Within r2SCAN with HSE06's shift, a-Si0.73C0.27 (2.223 g/cc) (remark: a learned potential made the glass; this method failed a lab check: refractive index) is found to have a refractive index n at λ = 633 nm of 3.479.

amorphous As41Ge18Te41 was studied in r2SCAN+rVV10 (remark: a learned potential made the glass), where its electronic dielectric constant equals 15.5 and its static permittivity ε_s equals 21.9.

Within r2SCAN meta-GGA, B24Co69Zr7 amorphous alloy (remark: a learned potential made the glass) is found to have a density ρ of 8.06 g/cm³.

Within r2SCAN+rVV10, a-La0.9Zr0.1OxNy (N/(N+O) = 0.39) (remark: a learned potential made the glass; this method failed its lab check; its conductivities tend to be low) is found to have an AF thermal conductivity at 100 K of 0.416 W/(m K), an AF thermal conductivity at 150 K of 0.531 W/(m K), an AF thermal conductivity at 200 K of 0.604 W/(m K), an AF thermal conductivity at 250 K of 0.651 W/(m K), an AF thermal conductivity at 400 K of 0.717 W/(m K) and an AF thermal conductivity at 500 K of 0.736 W/(m K).

Within r2SCAN with HSE06's shift, a-Zn0.65Ge0.23Ga0.12O1.29 (remark: a learned potential made the glass) is found to have a refractive index n at λ = 633 nm of 1.924.

a-S10Sb17Se73 was studied in r2SCAN+rVV10 (remark: a learned potential made the glass), where its density ρ equals 4.47 g/cm³.

a-Al0.77La0.18Si0.05O1.525 was studied in r2SCAN+rVV10 (remark: a learned potential made the glass), where its κ_min (Cahill-Pohl, 300 K) equals 1.1 W/(m K), its Cahill-Pohl lower limit to the thermal conductivity at high T equals 1.4 W/(m K), its P-wave velocity V_P equals 6.32 km/s and its shear wave velocity equals 3.36 km/s.

Within r2SCAN+rVV10, amorphous Zn53Ga38Hf9 oxide (remark: a learned potential made the glass) is found to have an average Z*(Ga) of 2.90 e, an average Z*(Hf) of 4.79 e, an average Z*(O) of -2.08 e and an average Z*(Zn) of 2.12 e.

a-Hf0.54La0.46O1.77 was studied in r2SCAN+rVV10 (remark: a learned potential made the glass), where its density ρ equals 7.80 g/cm³.

amorphous Hf89Al11 oxide was studied in r2SCAN+rVV10 (remark: a learned potential made the glass), where its harmonic vibrational heat capacity per unit mass at 500 K equals 0.337 J/g·K and its harmonic vibrational heat capacity per unit mass at 600 K equals 0.349 J/g·K.

amorphous Ge40Ga11Se49 was studied in r2SCAN+rVV10 (remark: a learned potential made the glass), where its electronic dielectric constant equals 11.4 and its static permittivity ε_s equals 21.5.

a-As30Ge35Se35 was studied in r2SCAN+rVV10 (remark: a learned potential made the glass; this method failed its lab check; its conductivities tend to be low), where its AF thermal conductivity at 600 K equals 0.188 W/(m K).

Within r2SCAN+rVV10, a-Ta0.64Zr0.2Ti0.16O2.32 (remark: a learned potential made the glass; this method failed its lab check; its conductivities tend to be low) is found to have an AF thermal conductivity at 100 K of 0.377 W/(m K), an AF thermal conductivity at 150 K of 0.522 W/(m K), an AF thermal conductivity at 200 K of 0.630 W/(m K), an AF thermal conductivity at 250 K of 0.709 W/(m K), an AF thermal conductivity at 400 K of 0.844 W/(m K) and an AF thermal conductivity at 500 K of 0.888 W/(m K).

tin indium silicon oxide glass (In/(Sn+In+Si) = 0.36, Si/(Sn+In+Si) = 0.24) was studied in r2SCAN+rVV10 (remark: a learned potential made the glass; this method failed its lab check; its conductivities tend to be low), where its thermal conductivity at 300 K from Allen-Feldman theory equals 0.676 W/(m K) and its thermal diffusivity D at T = 300 K equals 0.290 mm²/s.

Within HSE06 hybrid DFT, holes trapped by the film itself in a-O0.7143Nb0.2857 (mean value for the sites sampled) (remark: this method failed its lab check; a learned potential made the glass) is found to have a (2+/1+) double donor level above the valence band of 2.10 eV, a (2+/1+) double donor level below the conduction band of 2.21 eV, a (1+/0) donor level above the valence band of 1.13 eV, a donor ionization energy (1+/0) of 3.18 eV, a (2+/0) transition level above the valence band of 1.61 eV and a (2+/0) transition level below the conduction band of 2.70 eV.

Co34Ni55Ta11 amorphous alloy was studied in r2SCAN meta-GGA (remark: a learned potential made the glass; some cells are partly ordered), where its density ρ equals 10.4 g/cm³.